Computed values

At the SevenNet-0 (machine-learned potential) level, Nb<sub>3</sub>Ru<sub>4</sub>Ir intermetallic (space group I4/mmm) shows a ΔH<sub>f</sub> of -0.2 eV per atom. At the BEEF-vdW level, In<sub>3</sub>Ga<sub>3</sub>AlP<sub>7</sub> (indium gallium aluminum phosphide) (space group R3m) shows a m<sub>e</sub>* of 0.11 m_0. According to r²SCAN, In4AlAs2Sb3 (space group Imm2) has a lowest zone-centre optic mode frequency (negative when imaginary) of 35.59 1/cm, a lattice thermal conductivity at 300 K, averaged over x, y and z of 9.348 W/m·K and an isotropic average of the lattice thermal conductivity tensor at 300 K in the absence of isotopic disorder of 9.380 W/m·K. At the r²SCAN level, Mg1 N1 S1 Sc1 (space group P4/mmm) (remark: doubtful) shows an average ε<sub>∞</sub> of 7.852 and a long-wavelength index of refraction (isotropic average) of 2.802. At the r²SCAN level, ZrNb<sub>3</sub>C<sub>4</sub> (zirconium niobium carbide) (space group I4/mmm) shows an atomic volume of 12 Å³ per atom. According to HSE, C2 Cl1 F1 La2 P4 (space group Pm) has a m<sub>e</sub>* of 0.50 m_0. According to SevenNet-l3i5 (machine-learned potential), KRuF6 (space group R-3) (remark: without LO-TO splitting) has a top zone-centre optical mode of 609 1/cm. At the SCAN+rVV10 level, Ba2CdB2O6 (space group C2/m) shows an atomic volume of 13 Å³ per atom. According to GGA-PBEsol, VRh intermetallic (space group Pm-3m) (remark: doubtful: the cell is unstable against strain in DFT) has an elastic tensor component C<sub>11</sub> of 156.6 GPa, an elastic tensor component C<sub>12</sub> of 266.3 GPa and an elastic tensor component C<sub>44</sub> of 97.31 GPa. According to SG4, Ti2Rh (space group I4/mmm) (-3.6% biaxial strain in the (001) plane) has an atomic volume of 14 Å³ per atom. According to revTPSS, Mn<sub>2</sub>GaGe (manganese gallium germanide) (space group Fm-3m) has a ΔH<sub>f</sub> of -0.1 eV per atom. According to r²SCAN, LaTaO4 (space group P2/c) has a cell parameter a of 5.321 Å, a unit cell dimension b of 5.718 Å, a unit-cell parameter c of 5.484 Å, a density of 7.691 g/cm³, an average nearest-neighbor distance of 2.007 Å and a lattice angle β of the conventional cell of 96.63 °. At the r²SCAN level, Sc2AsTe (space group P63/mmc) (-3% biaxial strain in the (0001) plane) (remark: without LO-TO splitting) shows a top zone-centre optical mode of 276 1/cm. According to HSE, NiWS4 (space group P2/c) has an atomic volume of 16 Å³ per atom. At the r²SCAN level, K2N3Br (space group P4/mbm) shows a theoretical band gap of 4.4 eV. At the r²SCAN level, As2 Ca2 Mn3 O2 (space group I-4m2) shows a density of 4.883 g/cm³, an average nearest-neighbor distance of 2.355 Å, a cell parameter a of 4.017 Å, a unit-cell parameter c of 17.99 Å and an average Ca-site bond length (4 nearest neighbors) of 2.528 Å.